Simulation summary

compound  space group  system  functional  ΔH_f [eV atom⁻¹]
Ta2SiO7  P21  -  r2SCAN+rVV10  -3.08
Cu3AlAs2  C2/m  -  r2SCAN+rVV10  -0.17
Cr1 Mn1 Nb1 Ni1 Ti1  P2_1/m, no. 11  -  DFT (r2SCAN)  -0.12
Ca2 Ge1 P4 Pt1  P2/m, no. 10  -  DFT (r2SCAN)  -0.61
B6 Mn22 Sn1  Fm-3m, no. 225  -  DFT (r2SCAN)  -0.14
TiCu3Au2  C2/m  -  DFT (r2SCAN)  -0.21
O3 Zr5  Pmc2_1, no. 26  -  DFT (r2SCAN)  -2.19
Cu4 Se5 W1  I4/mmm, no. 139  -  r2SCAN+rVV10  -0.05
Mg5 O6 Ti1  P31m, no. 157  without spin polarization  DFT (r2SCAN)  -2.89
B18 C2 Ti11  R-3m, no. 166  -  DFT (r2SCAN)  -1.09
YBiIrSe5  Pm  -  r2SCAN+rVV10  -0.92
La2Mo2O9 (lanthanum dimolybdate)  P1, no. 1  -  DFT (r2SCAN)  -2.88
Pt2 Sb3 V1  P-6m2, no. 187  -  r2SCAN+rVV10  -0.28
P1 Ru1 S1  P2_1/c, no. 14  without spin polarization  r2SCAN+rVV10  -0.79
O4 Y3  C2/m, no. 12  -  r2SCAN+rVV10  -3.69
AlGe3N5  C2/m  -  DFT (r2SCAN)  -0.44
Mn2 Ni1 Ti1 V1 Zr1  Cm, no. 8  -  DFT (r2SCAN)  -0.21
As2 Ni2 Zn1  R3m, no. 160  -  r2SCAN+rVV10  -0.18
C1 Mo2 Nb3  P2_1/m, no. 11  without spin polarization  DFT (r2SCAN)  -0.24
Co3 Pd1  P6_3/mmc, no. 194  -  DFT (r2SCAN)  0.01
Ni2 O6 Ru1 Sn1  P2_1/m, no. 11  -  r2SCAN+U+rVV10  -1.41
O7 Ta2 W1  P2_1, no. 4  -  r2SCAN+rVV10  -2.77
Mo2 O7 W1  P2_1, no. 4  -  r2SCAN+rVV10  -2.21
Al2 Fe1 N1 O6 Sc2  P6_3mc, no. 186  -  r2SCAN+U  -2.99
SrMn3O4  C2/m  -  r2SCAN+U  -2.23
Rb2NiSe3  I4/mmm  -  DFT (r2SCAN)  -0.70
Co1 In2 Ir3 Ni1  Pm, no. 6  -  DFT (r2SCAN)  -0.08
Be1 Cd3 Te4  Pmn2_1, no. 31  -  hybrid DFT (HSE06)  -0.55
Au2 Mo1 O4  P2/c, no. 13  -  DFT (r2SCAN)  -1.17
Ge2 N1  P1, no. 1  -  DFT (r2SCAN)  -0.02
Nb5MoSb2  P42/mcm  -  DFT (r2SCAN)  -0.31
Ge2 In1  P-3m1, no. 164  -  DFT (r2SCAN)  0.01